| Compound | Case | Functional | Kinetic energy of the MoCl along the normal (at 12.62 fs) [eV] | Kinetic energy of the MoCl along the normal (at 24.62 fs) [eV] | Kinetic energy of the MoCl along the normal (at 42.08 fs) [eV] | Kinetic energy of the MoCl along the normal (at 60.36 fs) [eV] | Kinetic energy of the MoCl along the normal (at 78.56 fs) [eV] | Kinetic energy of the MoCl along the normal (at 96.86 fs) [eV] |
|---|---|---|---|---|---|---|---|---|
| MoS2 monolayer with S partially exchanged for Cl (1.4 × 10¹⁴ cm⁻²) | recoil ejection of MoCl from the surface, one trajectory at a recoil energy of 15.32 eV, collective outward-normal kick to MoCl including bridging ligands, 5 Mo-S and 2 Cl-Mo surface bonds, Mo 1.77 Å below the highest atom, 1.40 nm² cell, 0 K | r²SCAN molecular dynamics | 11.80 | 7.65 | 5.75 | 5.26 | 4.78 | 3.99 |